{"compound": "silicon vacancy close to the Si(001)/Si₃N₄ interface", "system": "5.4 Å into Si from interface 1, 4-fold Si-coordinated site", "method": "HSE06", "remark": "one site in one model; this method missed its lab check", "isotropic Si-29 hyperfine coupling constant of the atom with the largest spin density, charge state +1 [MHz]": -98.3}
{"compound": "Si vacancy near the interface of nitrided SiO2 on Si0.75Ge0.25(110) strained to Si", "system": "8.5 angstroms inside the Si₀.₇₅Ge₀.₂₅ from interface 1, at a site with 3 Ge and 1 Si bonds", "method": "HSE06", "remark": "one site in one model; this method missed its lab check", "isotropic Si-29 hyperfine coupling constant of the atom with the largest spin density, charge state -1 [MHz]": -438.5}
{"compound": "V_O + 2 H near the a-HfO₂/a-SiO₂ interface", "system": "5.5 Å into the a-SiO₂ from interface 1", "method": "HSE06", "remark": "one site in one model; this method missed its lab check", "isotropic Si-29 hyperfine coupling constant of the atom with the largest spin density, charge state +1 [MHz]": -1024.1}
{"compound": "silicon vacancy close to the Si(001)/HfSiO₄ interface", "system": "Si side of interface 1 (upper Si(001) face adjoining HfSiO₄), depth 1.8 Å, site with 4 Si neighbors", "method": "HSE06", "remark": "one site in one model; the defect moves or rebonds away from this site; this method missed its lab check", "isotropic Si-29 hyperfine coupling constant of the atom with the largest spin density, charge state +1 [MHz]": -238.1}
{"compound": "regular Si-Si bond with an added S atom near the Si₄O₅N₂/Si(001) interface", "system": "0.1 Å into the a-Si₄O₅N₂ from interface 2", "method": "HSE06", "remark": "one site in one model; the passivant doesn't stay bonded at the defect; this method missed its lab check", "isotropic Si-29 hyperfine coupling constant of the atom with the largest spin density, charge state -1 [MHz]": -357.9}
{"compound": "O interstitial near the interfaces of Hf₀.₅Zr₀.₅O₂ on SiO₂ on Si(001)", "system": "0.9 Å inside amorphous SiO₂ from interface 1 between SiO₂ and the upper (001) surface of Si, coordinated by 2 Si (q = +1) or 2 Si (q = -2)", "method": "HSE06", "remark": "one site in one model; its rebonding leaves an atom further out short of a bond; the defect moves or rebonds away from this site; this method missed its lab check", "isotropic Si-29 hyperfine coupling constant of the atom with the largest spin density, charge state +1 [MHz]": -150.1}
{"compound": "Si dangling bond back-bonded to three N atoms near the Si₃N₄/GaN(11̄00) interface", "system": "4.5 Å into the a-Si₃N₄ from interface 1", "method": "HSE06", "remark": "one site in one model; this method missed its lab check", "isotropic Si-29 hyperfine coupling constant of the atom with the largest spin density, charge state 0 [MHz]": -781.1}
{"compound": "silicon vacancy close to the Si(111)/SiO₂ interface", "system": "d = 0.7 Å into Si from interface 2, site coordinated by 1 O and 3 Si atoms", "method": "HSE06", "remark": "one site in one model; this method missed its lab check", "isotropic Si-29 hyperfine coupling constant of the atom with the largest spin density, charge state -1 [MHz]": -365.3}